DFT results

beta-FeSi2 (100), terminated by Fe over 4 Si, from the bulk band edges by hybrid DFT (HSE06) -> electron affinity 3.09 eV
monoclinic SrFe3O13P3 (10-1) in P2_1/m, monoclinic, terminated by SrO over P, from the bulk band edges by hybrid DFT (HSE06) -> electron affinity 3.68 eV
orthorhombic BeK2F4 (010) in Pnma, orthorhombic, terminated by F over K2BeF2, from the bulk band edges by hybrid DFT (HSE06) -> electron affinity 0.02 eV
Ba3(PO4)2 in R-3m, (01-12) surface, ending in BaO over O, from the bulk band edges by DFT (r2SCAN) -> electron affinity -0.41 eV
orthorhombic Bi6Ca4O13 (120) in Amm2, orthorhombic, terminated by 3 O over Ca, from the bulk band edges by DFT (r2SCAN) -> electron affinity 3.18 eV
chalcopyrite GaCuS2 (110) in I-42d, tetragonal, terminated by GaCuS2 over GaCuS2, from the bulk band edges by DFT (r2SCAN) -> electron affinity 4.08 eV
monoclinic Pt2PdF9 (101) in C2, monoclinic, terminated by PtF2 over F, from the bulk band edges by DFT (r2SCAN) -> electron affinity 7.16 eV
cubic Ir2ZnS4 (111) in Fd-3m, cubic, terminated by a half layer of Ir over Zn, from the bulk band edges by DFT (r2SCAN) -> electron affinity 3.61 eV